interstitially dissolved oxygen at the asymmetric 77° boundary between (9 -5 -4 -3) and (-3 8 -5 -7) facing planes in hcp ruthenium, site 10 of 116, sorted from most to least stable with an ML potential, 1.09 solute atoms nm⁻²; DFT-PBEsol (remark: not checked against measurements); segregation energy from its most stable site in bulk Ru (negative if bound) -2.04 eV